r2SCANh predicts that a Nb_{Hf} center (site 1 of 2) in ordered Hf0.75Zr0.25O2 [Amm2] (1 out of 6) has a theoretical maximum gap around the Fermi energy of 3.264 eV, a theoretical energy separation between the highest filled and lowest empty states of 1.352 eV, a total spin moment per cell of 1 μ_B and a maximum spin magnetic moment on a single atom of 0.778 μ_B.
HSE06 gives a Fe_{Si} center (6-fold site) in cubic silicon nitride (dopant: Fe, 16.7%) a theoretical maximum gap around the Fermi energy of 2.247 eV, a theoretical energy separation between the highest filled and lowest empty states of 2.247 eV, a total spin moment per cell of 2 μ_B and a maximum spin magnetic moment on a single atom of 1.868 μ_B. Experiment gives undoped Si3N4 (c (cubic), Fd-3m) a band gap of 4.8 eV.
RPBE gives a Li_{Pb} center (site 1 of 2) in Pb4SnSe5 [C2/m] (1 out of 12) a theoretical maximum gap around the Fermi energy of 0.297 eV and a theoretical energy separation between the highest filled and lowest empty states of 0.000 eV.
PBE+D3(BJ) predicts that substitutional vanadium on the Cr site in chromium trioxide (CrO3) [Ama2] (dopant: V, 25%) has a theoretical maximum gap around the Fermi energy of 1.381 eV and a theoretical energy separation between the highest filled and lowest empty states of 0.000 eV. In the lab, undoped CrO3 (Ama2) shows an optical gap of 2.0 eV.
PBE gives a neutral V_{O} center (4-fold site) in Be4TeO7 [F-43m] (supercell of 48 atoms) a theoretical maximum gap around the Fermi energy of 2.447 eV and a theoretical energy separation between the highest filled and lowest empty states of 0.470 eV.
HSE06 predicts that a neutral O interstitial in SnPtS2Se2 [P3m1] (24-atom cell) has a theoretical maximum gap around the Fermi energy of 1.078 eV and a theoretical energy separation between the highest filled and lowest empty states of 1.078 eV.
HSE06@PBE gives selenium (Se) [P3121] a theoretical maximum gap around the Fermi energy of 0.988 eV and a theoretical energy separation between the highest filled and lowest empty states of 0.988 eV. Experiment gives it a band gap of 1.74 eV (hexagonal, 300 K).
r2SCAN gives a neutral V_{Sb} center in pyrochlore cadmium pyroantimonate (supercell of 44 atoms) a theoretical maximum gap around the Fermi energy of 0.479 eV and a theoretical energy separation between the highest filled and lowest empty states of 0.000 eV.
PBEsol gives a Mg_{In} center in CuPt-type In0.5Ga0.5P (dopant: Mg, 14.3%) a theoretical maximum gap around the Fermi energy of 0.729 eV and a theoretical energy separation between the highest filled and lowest empty states of 0.000 eV. As measured, undoped In0.5Ga0.5P (R3m) has a band gap of 1.8 eV (spontaneously ordered sample, approximate value).
PBEsol predicts that hexagonal lithium antimonide [P63/mmc] has a theoretical maximum gap around the Fermi energy of 0.390 eV and a theoretical energy separation between the highest filled and lowest empty states of 0.390 eV. Experimentally, it has a band gap of 1.0 eV (hexagonal, n-type photocathode).
HSE03 gives a sheet of BiSb3O4Br4 a theoretical maximum gap around the Fermi energy of 2.390 eV and a theoretical energy separation between the highest filled and lowest empty states of 2.390 eV.
PBEsol predicts that a neutral S vacancy (site 2 of 2) in Zn3S2Se [P21] (24-atom cell) has a theoretical maximum gap around the Fermi energy of 1.732 eV and a theoretical energy separation between the highest filled and lowest empty states of 1.732 eV.